Calculated properties

Task: estimate the HSE06 result for Mg4Nb2O9 (space group P21/c).
Answer: net spin moment 0.00 μB per atom

Measurements on LiAlMo2O8 (P-1) find a density of 3.81 g/cm³ (single crystal, X-ray density, X-ray diffraction).
Task: estimate the HSE06 result for triclinic lithium aluminum molybdate (LiAlMo2O8) (space group P-1, triclinic).
Answer: calculated direct band gap 5.40 eV, calculated band gap including spin-orbit coupling 5.33 eV, density 3.88 g cm⁻³ and E_hull (compound itself excluded from the hull) 19 meV atom⁻¹

Task: estimate the r2SCAN+rVV10 result for the (21-2) surface of RhPt3Bi8 (space group P2/m).
Answer: E_vac − EF 4.33 eV

Q: What does r2SCAN+rVV10 give for a (121)-oriented surface of orthorhombic holmium aluminate (HoAlO3) (space group Pnma, orthorhombic)?
A: The surface energy per unit area is 1.98 J/m².

Q: What does HSE06 give for trigonal GaSrGeH (space group P3m1, trigonal)?
A: The smallest vertical energy difference, up to 5 eV, between the electron band and the next band near the conduction band edge in HSE06 is 1.03 eV.

Q: What does r2SCAN give for KGaO2 (space group Ima2)?
A: The calculated band gap is 3.62 eV.

Q: What does r2SCAN give for orthorhombic Cu5Mn3 (space group Cmmm, orthorhombic)?
A: The net spin moment is 0.00 μB per atom.

Task: estimate the r2SCAN+rVV10 result for tetragonal SrCaO4 (space group P4/mmm, tetragonal).
Answer: calculated band gap 3.43 eV

Measurements on GaCuSeS (I-42d) find an optical gap of 1.92 eV (absorption).
Task: estimate the DD-r2SCANH with spin-orbit coupling result for orthorhombic GaCuSeS (space group Pmm2, orthorhombic).
Answer: calculated band gap 1.26 eV

Q: What does HSE06 give for monoclinic BiAgBaSe3 (space group P21/m, monoclinic)?
A: The heat of formation is -0.99 eV per atom.

Task: estimate the r2SCAN result for antiperovskite lithium oxybromide.
Answer: r2SCAN Boltzmann-transport lattice thermal conductivity κl along the best-conducting direction at 300 K 5.11 W m⁻¹ K⁻¹

Q: What does r2SCAN give for Zn2SiO4 (space group I-42d)?
A: The high-frequency dielectric constant is 3.22, the lowest optical phonon frequency ω_opt(Γ) is 105 cm-1 and the frequency of the highest optical mode at the Γ point (LO–TO splitting included) is 990 cm-1.

Q: What does HSE06 give for rhombohedral Cd5SeS4 (space group R3m, rhombohedral)?
A: The calculated band gap is 1.67 eV.

Task: estimate the Boltzmann equation in r2SCAN+rVV10, with Be's mass set to 65.4 result for chalcopyrite BeGeAs2 (temperature: 300, mass of: Be, mass: 65.4).
Answer: κl,avg (300 K, BTE, r2SCAN, mass of one element modified) 38.79 W m⁻¹ K⁻¹, phonon thermal conductivity κph in the highest-κ direction at 300 K, from the Boltzmann equation with r2SCAN and a modified mass for one element 39.06 W m⁻¹ K⁻¹, lowest directional κL at 300 K (r2SCAN, phonon BTE, mass of one element altered) 38.26 W m⁻¹ K⁻¹, lattice thermal conductivity anisotropy κ_max/κ_min at 300 K with one element's mass changed (BTE, r2SCAN) 1.02, isotopically pure average lattice thermal conductivity at 300 K (r2SCAN, BTE, one element's mass changed) 39.83 W m⁻¹ K⁻¹ and mean relative phonon linewidth at 300 K (BTE, r2SCAN, one element's mass changed) 0.36 %

Task: estimate the HSE06 result for Ag2ZnSiSe4 (space group I-4).
Answer: cell volume per atom 24.4 Å^3/atom

Q: What does r2SCAN+rVV10 give for the orthorhombic Cd5Rb2As4 (100) surface (space group Cmcm, orthorhombic)?
A: The IP is 3.10 eV.